harmonic transition-state theory on optB88-vdW//rev-vdW-DF2 run on the reaction MoCp(CO)2(NO)* + H* → Mo(CO)2(NO)* + CpH* on Mo(110) precovered with 11.4 H per nm², 1.75 nm² cell (remark: the same calculation in rev-vdW-DF2 missed its lab check on clean surfaces' barriers; an adsorbed state may be short-lived; only an estimate, as no saddle converged; may be too fast, as any rise to the separated fragments isn't counted) finished: log10(kf/s⁻¹) at 200 °C, per site at unit coverages = -38.4, log10(kf/s⁻¹) at 300 °C, per site at unit coverages = -28.9, log10(kf/s⁻¹) at 400 °C, per site at unit coverages = -22.3
harmonic transition-state theory on optB88-vdW//rev-vdW-DF2 run on *Si2H6 → *SiH3SiH2 + *H on Ru(0001) predosed with silicon to 11.8 atoms nm⁻², in-plane cell area 1.02 nm² (remark: the same calculation in rev-vdW-DF2 missed its lab check on clean surfaces' barriers; the layer has a lower arrangement that the search missed) finished: 200 °C forward rate constant, log10(k/s⁻¹) = 9.7, 300 °C forward rate constant, log10(k/s⁻¹) = 10.0, 400 °C forward rate constant, log10(k/s⁻¹) = 10.3, log10 of the fraction of gas-phase collisions with the surface that lead to reaction at 300 °C = -1.5